cyclo-CH(O)CHCHCHCHCH adsorbed on Ru(10-11)
functional: optB88-vdW//rev-vdW-DF2
remark: the same calculation in rev-vdW-DF2 missed its lab check
formation energy referenced to gas-phase H<sub>2</sub>O, CH<sub>4</sub> and H<sub>2</sub>: 4.22 eV